Q: What does HSE give for As-vacancy-assisted migration of As-site P in AlAs (charge state +1) (remark: The lowest form's or the saddle's largest moves, in the smaller cell and then in HSE06, add up to over 0.8 Å, so HSE06's value is less sure)?
A: The migration barrier (in all three dimensions) is 2.60 eV and the top of the highest hop in which the guest moves is 2.60 eV.

Q: What does r2SCAN with HSE06 band edges give for H$_\text{i}$ in HfW$_2$O$_8$ [P2$_1$3, cubic] (defect formation energy minimized over growth conditions)?
A: The formation energy with Fermi level in mid gap is 0.09 eV.

Q: What does r2SCAN with HSE06 band edges give for Li$_\text{i}$ in Sr$_2$P$_6$O$_{17}$ [P2$_1$, monoclinic] (defect formation energy minimized over growth conditions) (remark: further charges may be stable)?
A: The formation energy with Fermi level in mid gap is 1.31 eV.

Task: estimate the r2SCAN with HSE06 band edges result for Vac$_\text{Mg}$ in hexagonal Mg$_3$BN$_3$ (crystallographic site 4f, x/a = 1/3, y/b = 2/3, z/c = 0.12).
Answer: emission width at 300 K (hole capture at charge -2) 0.45 eV

Q: What does r²SCAN give for a randomly mixed alloy of Zr$_{0.625}$V$_{0.375}$O$_2$ [P2$_1$/c, monoclinic] (remark: The cell didn't keep the structure that is given, since its atoms lie 0.33 Å (rms) from their sites, so its values are those of a distorted form)?
A: The formation energy is -3.27 eV per atom.

Q: What does r2SCAN with HSE06 band edges give for Ta$_\text{Hf}$ in orthorhombic-I HfO$_2$?
A: The emission width at 300 K (hole capture at charge 0) is 0.63 eV.

Q: What does HSE06 on a learned potential's paths give for interstitial Be (Be$_\text{i}$) diffusion in zinc-blende BeSe [F$\bar{4}$3m, cubic] (ion charge: 2, path: the easiest)?
A: The migration barrier is 0.60 eV.

Task: estimate the r²SCAN result for the In$_\text{Ga}$-Vac$_\text{As}$ associate in GaAs (remark: v_As can rearrange into a lower defect).
Answer: binding energy (positive if they attract) (In_Ga(0) + v_As(+1) → In_Ga–v_As(+1)) 0.64 eV and binding energy (positive if they attract) (In_Ga(0) + v_As(-1) → In_Ga–v_As(-1)) 0.53 eV

Task: estimate the r2SCAN+rVV10 result for Sn$_3$Te$_4$ (0001) [R$\bar{3}$m, rhombohedral] (outermost layer Te, subsurface Sn).
Answer: work function 4.98 eV

Task: estimate the r2SCAN+rVV10 with HSE06 band edges result for H$_\text{i}$ in AgZn$_2$AlTe$_4$ [I$\bar{4}$2m, tetragonal] (defect formation energy minimized over growth conditions).
Answer: formation energy with Fermi level in mid gap 1.86 eV

Q: What does r2SCAN with HSE06 band edges give for Sn$_\text{Ga}$ in ZnGa$_2$SiAs$_4$ [I$\bar{4}$2m, tetragonal]?
A: The transition level above valence band (+1/0) is 1.66 eV and the transition level below conduction band (+1/0) is 0.02 eV.

Q: What does r2SCAN+rVV10 give for the (0001) surface of SrSn2As2 [R-3m] (ending in Sn over As)?
A: The outer atoms move out from slab middle (Sn) is 0.04 Å.

Task: estimate the r2SCAN+rVV10 with HSE06 band edges result for Mg$_\text{Sn}$ in SnTe [Pnma, orthorhombic] (defect formation energy minimized over growth conditions).
Answer: formation energy with Fermi level in mid gap 0.74 eV

Task: estimate the r²SCAN result for B20 MnGe (111) (outermost layer Ge, subsurface 3 Mn).
Answer: work function 4.47 eV

Q: What does r²SCAN give for the (010) surface of Bi2Mo3O12 [P21/c] (ending in O over 5 O)?
A: The tensile surface stress averaged over directions is 0.3 N/m.

Task: estimate the HSE result for Sn$_2$Se$_3$ (100) [Pnma, orthorhombic] (outermost layer Sn (out of SnSe), subsurface Se (out of SnSe), Se, Sn (out of SnSe), Se (out of SnSe) and SnSe, from the bulk band edges).
Answer: ionization potential 4.83 eV

Task: estimate the r2SCAN+rVV10 with HSE06 band edges result for vanadium at the Hg position in Hg$_4$BeSe$_5$ [I$\bar{4}$, tetragonal] (defect formation energy minimized over growth conditions) (remark: further charges may be stable).
Answer: formation energy with Fermi level at valence band top (charge +3) 0.45 eV, formation energy with Fermi level at valence band top (charge +2) 0.21 eV and formation energy with Fermi level at valence band top (charge +1) 0.17 eV

Task: estimate the r²SCAN result for RbSc$_3$F$_{10}$ (001) [Pmma, orthorhombic] (outermost layer a half-occupied layer of Sc, subsurface Rb).
Answer: surface energy 0.43 J/m²

Task: estimate the r²SCAN result for a self-trapped electron polaron in orthorhombic Sr$_2$Si (remark: no self-trapped carrier was found).
Answer: trapping energy 0.00 eV

Q: What does r2SCAN+rVV10 with HSE06 band edges give for Pm on Mo's site in 2H-MoTe2 [P63/mmc] (remark: further charges may be stable; 4f levels left out)?
A: The transition level above valence band (0/-1) is 0.45 eV and the transition level below conduction band (0/-1) is 0.74 eV.

Task: estimate the r²SCAN result for the (101) surface of LaPt2Ge2 [P4/nmm] (ending in 2 La over PtGe and, on the other side, ending in PtGe over PtGe and PtGe).
Answer: mean surface energy 1.23 J/m² and mean tensile surface stress averaged over directions 1.0 N/m

Task: estimate the HSE result for AgCo$_2$F$_{12}$ [P$\bar{1}$, triclinic].
Answer: calculated layer band gap 1.88 eV

Q: What does r2SCAN+rVV10 give for Sr$_2$CaN [Immm, orthorhombic]?
A: The net magnetic moment is 0.11 μB per atom.

Q: What does HSE give for the Ge$_\text{Si}$-Vac$_\text{Si}$ associate in Si (remark: the host may rearrange around Ge_Si–v_Si(-2))?
A: The transition level above valence band (-1/-2) is 1.04 eV and the transition level below conduction band (-1/-2) is 0.11 eV.